DFT results

PBE+D3 predicts that Sb substituting for As (site 2 of 3) in GaAl5P3As3 in P1 (1 in 6) (remark: doubtful: it includes the strain energy of another functional's geometry) has a substitution energy of 0.74 eV.

r²SCAN+D3(BJ)+SOC predicts that Sb substituting for S (site 4 of 6) in PdTiMoS6 in Cm (1 in 18) (remark: doubtful: it includes the strain energy of another functional's geometry) has a substitution energy of 0.87 eV.

DFT (r2SCAN) predicts that lead replacing aluminum in Al2Ga4NP5 in C2 (substitution level 1/6) has a substitution energy of 3.03 eV.

PET-MAD-S 1.6 (machine-learned potential) gives silver replacing iridium in C15 Ir2Y (substitution level 1/16) a substitution energy of 1.24 eV.

DFT (PBEsol) gives bismuth replacing tantalum in MoS2Se2Ta in P-6m2 (substitution level 1/4) (remark: doubtful: it includes the strain energy of another functional's geometry) a substitution energy of 5.37 eV.

PET-OMat-S (machine-learned potential) gives phosphorus replacing arsenic in AgAs2CuMg2 in P-4m2 (substitution level 1/8) a substitution energy of -0.04 eV.

DFT (PBE) predicts that gallium replacing silicon (site 3 of 6) in GeSi in Pm (substitution level 1/12) (remark: doubtful) has a substitution energy of 0.51 eV.

PET-OMat-S (machine-learned potential) gives indium replacing bismuth (site 6 of 8) in Bi8Se3Te in P3m1 (substitution level 1/32) (remark: doubtful: it includes the strain energy of another functional's geometry) a substitution energy of 0.70 eV.